DFT results

[DFT-r2SCAN] Sc₃Zr₂Ni₂ (C2/m): C44 = 31.3 GPa, C55 = 34.2 GPa, C66 = 43.5 GPa, C15 = -5.3 GPa, C25 = -2.8 GPa, C35 = -6.5 GPa
[DFT-r2SCAN] Ca₃B₂N₄ (Pnnm): C44 = 68.5 GPa, C55 = 41.3 GPa, C66 = 32.7 GPa
[DFT-r2SCAN] VP3 (Imm2): C44 = 138 GPa, C55 = 153 GPa, C66 = 77.9 GPa
[r2SCAN+rVV10] Ni₂PtTe₆ (C2/m): C44 = 54.9 GPa, C55 = 37.3 GPa, C66 = 19.4 GPa, C15 = 22.6 GPa, C25 = 3.2 GPa, C35 = 25.7 GPa